First-principles data

crystal, space group, system, functional, remark, result
Bi₃Te₂Se₂, "C2/m, No. 12", "point defect Br_Se, 25% Br", LDA, -, "near-Fermi-level density of states (DOS, window half-width ≈ 0.4 eV) 0.423 states/eV per atom"
Ti₅Fe₄Ga, "P4/mmm, No. 123", "(1 0 1) face, 5.7 Å film", r2SCAN+rVV10, -, calculated band-gap energy 0.00 eV
Ti3Rh4Au, R-3m, -, HSE06, -, "near-Fermi-level density of states (DOS, window half-width ≈ 0.4 eV) 0.476 states/eV per atom"
Ga₆Te₃SeS₂, "Cm, No. 8", "two-dimensional crystal, 1 layer", HLE16, -, calculated E_g (direct) 2.300 eV
Ti₂VMoC₄, "R3m, No. 160", "(112̄0) face, 6.0 Å film", r2SCAN, -, "near-Fermi-level density of states (DOS, window half-width ≈ 0.2 eV) 0.479 states/eV per atom"
Cs₂Ni₃Te₄, "Fmmm, No. 69", -, PET-OMat-S (machine-learned potential), -, bulk modulus K 16 GPa
BaPbHgO₂Br₂, "Cm, No. 8", "neutral point defect V_O (4-fold site), 28-atom cell", DD-r2SCANH, -, calculated maximum gap around the Fermi energy 4.003 eV; calculated energy of the lowest unoccupied state relative to the highest occupied state 4.003 eV
Ba3Mg4Zn4, I-42m, "neutral Zn vacancy, 33-atom cell, from the pure elements", PET-OMat-S (machine-learned potential), -, formation energy E_f 0.57 eV
La₄AsN₃, "Pm3̄m, No. 221", -, MACE-MPA-0 (machine-learned potential), -, cell volume per atom 21.5 Å³/atom
Cu₂SiTe₄, "P4̄2m, No. 111", "point defect Al_Cu, 1 in 8", r2SCAN, -, a 5.977 angstrom; c 5.506 angstrom; mean dopant-site bond length (CN = 4) 2.628 angstrom; lattice volume change on a per-atom basis 1.485 %
Ti₆Ge₂Si, "P31m, No. 157", "neutral point defect V_Si, 54-atom cell", PBEsol, -, "near-Fermi-level density of states (DOS, window half-width ≈ 0.4 eV) 0.769 states/eV per atom"
K5H3F2, C2/m, -, vdW-DF2, doubtful: it includes the strain energy of another functional's geometry, formation energy from the elements -1.44 eV per atom